Q: What does DFT-HSE06 give for a substitutional silicon impurity at the hafnium site complexed with a substitutional lanthanum impurity at the hafnium site (SiHf–LaHf) in ferroelectric orthorhombic hafnia (charge 0, spin 1/2, about C1 symmetry, nucleus: Hf with 7 O at 2.06 to 2.20 Å, 2.14 Å from the atom with the most spin) (remark: a lower, rearranged state exists; the electron may be partly the host's own; the isotropic part lacks core polarization)?
A: The smallest-magnitude principal value of the ¹⁷⁷Hf hyperfine tensor is -13.2 MHz, the ¹⁷⁷Hf principal hyperfine coupling constant (middle by magnitude) is -13.8 MHz and the largest-magnitude principal value of the ¹⁷⁷Hf hyperfine tensor is -15.1 MHz.